crystal, space group, system, functional, remark, result
an isolated pair of neutral Cl and Hf atoms, -, "lowest electronic state found, positive if the Hf end is positive", scalar-relativistic r2SCAN, -, electric dipole moment at an internuclear distance of 1.3 Å -0.03 D; electric dipole moment at an internuclear distance of 1.4 Å 0.37 D; electric dipole moment at an internuclear distance of 1.5 Å 0.48 D; electric dipole moment at an internuclear distance of 1.6 Å 0.43 D; electric dipole moment at an internuclear distance of 1.8 Å 0.26 D; electric dipole moment at an internuclear distance of 2 Å 0.41 D
added Zn atom in a-SiCN:H (H content 21 at.%), -, "in charge state 0, mean value across supercells", PBEsol on r2SCAN geometries, "not checked against measurements; the glass is a bond-switching model; the guest binds to a flaw of the glass in some cells; may be too low, as a lower state was found; an electronic state is unsure; a lower path may be missing", diffusion barrier for 10 Å of travel starting at the global-minimum site 2.84 eV
the reaction CH3CH(CH3)CH3* → CH3CH(CH2)CH3* + H* on Al/Ir-terminated IrAl(110), -, -, r2SCAN+rVV10//rev-vdW-DF2, the same calculation in rev-vdW-DF2 missed its lab check, activation energy from the adsorbed reactant 0.67 eV; TS energy vs. gas-phase reactant 0.10 eV
AlCTi₂, "P6₃/mmc, #194", H hopping between interstitial positions, r2SCAN, not checked against measurements, 3D migration energy barrier E_m without zero-point correction 1.98 eV; ZPE-corrected migration barrier for 3D diffusion 2.03 eV
amorphous ternary oxide containing indium and zinc in a mole ratio of 1 to 2, -, "O atom (bonded to 1 In and 3 Zn; 3.42 Å from the defect) at interstitial H (charge -1; as H on metal; nearest metals Zn at 1.6 Å, In at 2.0 Å, Zn at 2.3 Å, Zn at 2.8 Å and In at 3.3 Å)", LAK on r2SCAN geometries, such values missed their lab check; a learned potential made the glass; usually not the lowest form at this charge, oxygen-17 quadrupolar coupling C_Q -2.28 MHz
"Ru(0001), with a full layer of H in fcc hollows", -, "C atom (bonded to 3 H and C; one of 2 alike) of intact adsorbed 3-hexyne, coverage 0.99 per nm²", r2SCAN ΔSCF on r2SCAN+rVV10 geometries, "not checked against measurements; at best metastable, as a reacted form is lower; a bond of the surface opens", "core-level C 1s binding-energy shift (relative to C bonded to 3 H and C in gaseous hexyne, after adding the adsorbate-free surface's work function) -0.98 eV; initial-state part of the C 1s shift (relative to C bonded to 3 H and C in gaseous hexyne, after adding the adsorbate-free surface's work function) 0.82 eV; final-state (screening) part of the C 1s shift (relative to C bonded to 3 H and C in gaseous hexyne, after adding the adsorbate-free surface's work function) -1.80 eV"
clean GaAs(001)-(2×4)β2, -, "reaction In(CH3)3(g) → In(CH3)2* + CH3* (dissociative adsorption; In(CH3)2 goes to the As atom and CH3 to the Ga atom) at a threefold atom at the trench's edge and the dimer atom that it bears (bare Ga and bare As), 2.55 nm² slab cell", RPBE//r2SCAN+rVV10, not checked against measurements, reactant adsorption energy (negative if bound) 0.20 eV; E(product) − E(separated reactants) -0.72 eV
gaseous GaO⁺, -, "triplet, cation of: gallium monoxide", B2GP-PLYP-D3(BJ)//ωB97X-D3(BJ), "the singlet is spin-contaminated, so the true gap is probably about twice this", ΔE_elec(singlet − triplet) 0.31 eV